Calculated properties

| compound | system | functional | remark | core-level O 1s binding-energy shift (relative to O bonded to C and Hf in gaseous Hf(OMe)4) [eV] |
|---|---|---|---|---|
| amorphous SiO2 with 4.1 Si-CH3 per nm² | O atom (bonded to C and Hf; one of 3 alike) of intact adsorbed Hf(OMe)4, coverage 0.69 per nm² | HSE06 ΔSCF on r²SCAN+rVV10 geometries | not checked against measurements; one small patch, and a learned potential made the glass | -0.43 |